Calculated properties

We ran DFT (r2SCAN) on La12Ni6P (space group Im-3) and found that its plasma energy ħω_p is 1.92 eV, its rms band velocity at the Fermi level is 1.80 ×10⁵ m/s and its ρλ is 26.5 ×10⁻¹⁶ Ω m². When BaMgSbF (space group P4/nmm) is calculated with r2SCAN+rVV10, the energy offset between the first and second valence bands is 0.00 eV. We ran r2SCAN shifted to the HSE06 gap on Na5ReO6 (space group C2/m) and found that its RI at 589 nm (along b) is 2.08, its principal refractive index at 589 nm (52° from a) is 2.08 and its refractive index at 32° from [001] at a wavelength of 589 nm is 2.11. When YScPt (space group P-62m) is calculated with DFT (r2SCAN), the number of electrons in occupied 4d states per Y atom is 2.1, the occupied Y 4d band center relative to the Fermi level is -1.99 eV, the number of electrons in occupied 3d states per Sc atom is 1.8, the occupied Sc 3d band center relative to the Fermi level is -1.86 eV, the number of electrons in occupied 5d states per Pt atom is 8.9 and the occupied Pt 5d band center relative to the Fermi level is -3.65 eV. When tripod kagome Gd3Mg2Sb3O14 is calculated with DFT (r2SCAN), the ab-plane hole mass is 3.0 m₀ and the c-axis hole effective mass is 0.89 m₀. We ran r2SCAN+rVV10 on Sr2Eu2Bi2O (space group I4/mmm) and found that its plasma energy ħω_p is 0.41 eV, its rms band velocity at the Fermi level is 1.93 ×10⁵ m/s, its ρλ is 609 ×10⁻¹⁶ Ω m², its ħω_p,min is 0.29 eV, its largest intraband plasma frequency is 0.45 eV and its resistivity–mean free path product along the best axis is 499 ×10⁻¹⁶ Ω m². When KNa2SbF6 (space group R3) is calculated with DFT (r2SCAN), the nearest-neighbour Sb–F distance is 2.06 Å, the nearest-neighbour Na–F distance is 2.20 Å and the nearest-neighbour K–F distance is 2.59 Å. When Ta4Nb5Pd2 (space group P-1) is calculated with DFT (r2SCAN), the elastic constant C45 is 1.6 GPa, the elastic constant C46 is -3.0 GPa and the elastic constant C56 is -3.3 GPa. We ran DFT (r2SCAN) on Ir3B2 (space group Fdd2) and found that its B0 is 295 GPa. When Ba2Cu (space group Pnma) is calculated with r2SCAN+rVV10, the cell volume per atom is 43.9 A^3/atom. We ran r2SCAN+U on Ba2CrF6 (space group Cmce) and found that its unsigned quadrupole coupling constant (QCC) of Cr is 8.52 MHz and its max. NQR freq. (Cr) is 4.36 MHz. We ran DFT (r2SCAN) on YMnRh2 (space group Fm-3m) and found that its R at λ = 450 nm is 46 %, its R at λ = 550 nm is 51 %, its R at λ = 633 nm is 57 % and its R at λ = 650 nm is 58 %.